crystal  space group  case  theory  result
SnGe  R-3m  +2.25% uniaxial strain along [11-20], other dimensions held  GFN1-xTB (tight binding)  E(ε) − E(0) 4.271 meV per atom; uniaxial normal stress (compression negative) 2.111 GPa
AlGaZnO4  Imma, #74  +3% isotropic strain within the (100) plane  GGA-PBEsol  E(ε) − E(0) 20.36 meV per atom; average in-plane normal stress (+ tensile, − compressive) 10.87 GPa
hexagonal-diamond germanium  -  uniaxially strained by +0.5% along [11-20]  DFT-LDA  E(ε) − E(0) 0.230 meV per atom; uniaxial normal stress (compression negative) 0.683 GPa
Pb3Ag  I4/mmm, #139  +1.5% isotropic strain within the (100) plane  PET-OMat-S (machine-learned potential)  E(ε) − E(0) -0.037 meV per atom; average in-plane normal stress (+ tensile, − compressive) -0.005 GPa
ZrTi3O8  P2/m  -2% biaxial strain in the (010) plane  r2SCAN meta-GGA  E(ε) − E(0) 10.71 meV per atom; average in-plane normal stress (+ tensile, − compressive) -7.985 GPa
rock-salt LiCl  Fm-3m  +2.4% biaxial strain in the (110) plane, other dimensions held  GGA-PBEsol  E(ε) − E(0) 4.228 meV per atom; average in-plane normal stress (+ tensile, − compressive) 1.855 GPa
cinnabar-type mercuric selenide  P3221, #154  +0.75% isotropic strain within the (0001) plane  PBE+D3(BJ)  E(ε) − E(0) 0.343 meV per atom; average in-plane normal stress (+ tensile, − compressive) 0.280 GPa
cubic cesium tin tribromide  Pm-3m, #221  -1% isotropic strain within the (110) plane  GGA-PBEsol  E(ε) − E(0) 0.977 meV per atom; average in-plane normal stress (+ tensile, − compressive) -0.377 GPa